* argutite (GeO₂), substitutional Pt on the Ge site, charge +1, spin 1/2, about D2h symmetry, nucleus: Ge with 6 O at 1.87 to 1.93 Å, 3.47 Å from the atom with the most spin, mean of 4 alike: DFT-HSE06 (remark: the isotropic part lacks core polarization) smallest-magnitude principal value of the ⁷³Ge hyperfine tensor 0.64 MHz, intermediate-magnitude principal value of the ⁷³Ge hyperfine tensor 0.72 MHz, germanium-73 hyperfine interaction along the principal axis of strongest coupling 0.74 MHz